Calculated properties

HfVB$_2$ in Pmn2$_1$
functional: PET-OMAD-S (machine-learned potential)
arithmetic mean of the Voigt and Reuss shear moduli: 169.9 GPa
polycrystalline Young's modulus (Hill): 401.8 GPa

In$_3$PAsSb in Cm
functional: revPBE
remark: doubtful: it includes the strain energy of another functional's geometry
ΔE$_f$: -0.2 eV atom⁻¹